First-principles data

compound & case & theory & remark & intrinsic-atomic-orbital (IAO) charge of C (ground state) [e] \\
\hline
SiO$_2$ on the polar planes of SiC (4H polytype, model 4) & C atom (bonded to 1 N at 1.56 Å and 3 Si at 1.93 to 1.95 Å; bonded to the added N; 1.3 Å into the 4H-SiC from the interface at the Si face (0001) of 4H-SiC) at a C dangling bond (backed by three C, a C on a Si site of the top layer) with N in place of the C (charge 0; 0.9 Å into the 4H-SiC from the interface at the Si face (0001) of 4H-SiC) in a stack & HSE06 & one small model of the interface & -0.68 \\